We ran r²SCAN+rVV10 on the In<sub>3</sub>SbSe<sub>3</sub>(001) surface (Pm) and found that its surface energy σ is 0.12 J m⁻².

When LiMg<sub>2</sub>Ni<sub>3</sub>Al<sub>2</sub> (P4/mmm) is calculated with r2SCAN meta-GGA, the bulk modulus B<sub>0</sub> is 63 GPa.

We ran r2SCAN meta-GGA on the Al<sub>8</sub>Sn<sub>5</sub>N<sub>8</sub>(0001) surface (P3m1) (remark: on the first side of (0001), next to Sn) and found that its E<sub>a</sub>(H<sub>2</sub>(g) dissociative adsorption, r2SCAN) is 1.31 eV, its E<sub>TS</sub>(H<sub>2</sub> dissociation, r²SCAN) is 1.31 eV and its E<sub>FS</sub>(H<sub>2</sub> dissociation, adjacent fragments, r²SCAN) is 0.87 eV.

We ran r2SCAN meta-GGA on Ta10C9 (C2/m) and found that its bulk modulus B<sub>0</sub> is 318 GPa.